Computed values

A Ga_Al-Ti_Al pair in AlN (charge 0, spin 1/2, about C1 symmetry, nucleus: Al with 4 N at 1.88 to 1.90 Å, 3.03 Å from the atom with the most spin) was studied in r2SCAN on HSE06 geometries (remark: the isotropic part lacks core polarization), where its ²⁷Al Fermi contact coupling A_iso equals 22.2 MHz and its ²⁷Al dipolar hyperfine coupling b (A∥ = a_iso + 2b) equals 0.80 MHz.
C on O's site next to interstitial Cu in alpha-Al2O3 [R-3c] (charge 0, spin 1/2, about C1 symmetry, nucleus: Al with 5 O at 1.84 to 2.12 Å, 1 C at 1.93 Å and 1 Cu at 2.21 Å, 2.21 Å from the atom with the most spin) was studied in DD-PBE0 on HSE06 geometries (remark: the isotropic part lacks core polarization), where its ²⁷Al Fermi contact coupling A_iso equals 21.1 MHz and its ²⁷Al dipolar hyperfine coupling b (A∥ = a_iso + 2b) equals 3.71 MHz.
Within HSE, Al on B's site next to N on B's site in h-BN [P63/mmc] (at the measured lattice, charge +1, spin 1/2, about C1 symmetry, nucleus: Al with 4 N at 1.74 to 2.04 Å, part of the defect, 2.75 Å from the atom with the most spin) (remark: the isotropic part lacks core polarization) is found to have a ²⁷Al Fermi contact coupling A_iso of 11.1 MHz and a ²⁷Al dipolar hyperfine coupling b (A∥ = a_iso + 2b) of 1.77 MHz.
Al on Ga's site next to interstitial F in wurtzite GaN [P63mc] (charge 0, spin 1/2, about Cs symmetry, nucleus: Al with 1 F at 1.72 Å and 3 N at 1.87 to 1.88 Å, part of the defect, 3.11 Å from the atom with the most spin) was studied in PBEsol on HSE06 geometries (remark: this charge is never the stable one; the isotropic part lacks core polarization), where its ²⁷Al Fermi contact coupling A_iso equals -1.87 MHz and its ²⁷Al dipolar hyperfine coupling b (A∥ = a_iso + 2b) equals 0.63 MHz.
Within HSE, an Al_In-Al_In pair in cubic In₂O₃ (charge +1, spin 1/2, on the In site with 6 O at a mean 2.18 Å and the In site with 6 O at a mean 2.19 Å, about C1 symmetry, nucleus: Al with 6 O at 1.88 to 2.13 Å, part of the defect, 1.88 Å from the atom with the most spin) (remark: the isotropic part lacks core polarization) is found to have a ²⁷Al Fermi contact coupling A_iso of -27.0 MHz and a ²⁷Al dipolar hyperfine coupling b (A∥ = a_iso + 2b) of 1.03 MHz.
An Al_La-N_O pair in A-type La₂O₃ (charge +2, spin 1/2, on the O site with 4 La at a mean 2.39 Å, about C1 symmetry, nucleus: Al with 3 O at 1.78 Å and 1 N at 1.94 Å, part of the defect, 1.94 Å from the atom with the most spin) was studied in HSE (remark: the isotropic part lacks core polarization), where its ²⁷Al Fermi contact coupling A_iso equals -25.4 MHz and its ²⁷Al dipolar hyperfine coupling b (A∥ = a_iso + 2b) equals 1.46 MHz.
Ag on Zn's site next to Al on Zn's site in wurtzite ZnO [P63mc] (charge +1, spin 1/2, about C1 symmetry, nucleus: Al with 4 O at 1.75 to 1.79 Å, part of the defect, 3.46 Å from the atom with the most spin) was studied in PBEsol on HSE06 geometries (remark: the isotropic part lacks core polarization), where its ²⁷Al Fermi contact coupling A_iso equals -0.19 MHz and its ²⁷Al dipolar hyperfine coupling b (A∥ = a_iso + 2b) equals 0.24 MHz.
An Al_Ti-Hᵢ pair in anatase TiO₂ [I4₁/amd] (charge +1, spin 1/2, about Cs symmetry, nucleus: Al with 6 O at 1.84 to 1.98 Å, part of the defect, 1.92 Å from the atom with the most spin) was studied in PBEsol on HSE06 geometries (remark: a lower, rearranged state exists; the isotropic part lacks core polarization), where its ²⁷Al Fermi contact coupling A_iso equals -18.8 MHz and its ²⁷Al dipolar hyperfine coupling b (A∥ = a_iso + 2b) equals 0.84 MHz.
Within HSE, an Al_Zr-W_Hf pair in HfZrO₄ [Pc] (polar orthorhombic phase, Hf and Zr in alternate (001) planes, charge -3, spin 1, about C1 symmetry, nucleus: Al with 6 O at 1.83 to 2.09 Å, part of the defect, 3.66 Å from the atom with the most spin) (remark: the isotropic part lacks core polarization) is found to have a ²⁷Al Fermi contact coupling A_iso of 13.1 MHz and a ²⁷Al dipolar hyperfine coupling b (A∥ = a_iso + 2b) of 0.87 MHz.